{"compound": "IrTe5", "space_group": "C2/m", "system": "(010) surface plane, 10.2 Å thick film", "method": "HSE", "remark": "doubtful: it includes the strain energy of another functional's geometry", "E_surf [J m-2]": 0.61}
{"compound": "Si2C", "space_group": "I4_1/amd", "system": "(110) surface plane, 8.0 Å thick film", "method": "non-SCC DFTB (tight binding)", "E_surf [J m-2]": 1.79}
{"compound": "SrPdNiSb2", "space_group": "P4/nmm", "system": "(100) surface plane, 9.0 Å thick film", "method": "SevenNet-l3i5 (machine-learned potential)", "E_surf [J m-2]": 0.48}
{"compound": "Pd2ZnIn", "space_group": "Fm-3m", "system": "(110) surface plane, 4.4 Å thick film", "method": "r2SCAN+D3(BJ)", "E_surf [J m-2]": 1.38}
{"compound": "La2PtPd2", "space_group": "Immm", "system": "(010) surface plane, 13.3 Å thick film", "method": "GGA-PBEsol", "E_surf [J m-2]": 1.12}
{"compound": "Ta2WGe6", "space_group": "C222", "system": "(001) surface plane, 20.1 Å thick film", "method": "GGA-PBEsol", "E_surf [J m-2]": 1.76}
{"compound": "MoRh3Zn2", "space_group": "P4/mmm", "system": "(110) surface, 4.0 Å film", "method": "GGA-PBEsol", "E_surf [J m-2]": 2.36}
{"compound": "ordered W0.4Mo0.6", "space_group": "I4/mmm", "system": "(110) surface plane, 4.4 Å thick film", "method": "HSE", "remark": "doubtful: it includes the strain energy of another functional's geometry", "E_surf [J m-2]": 3.29}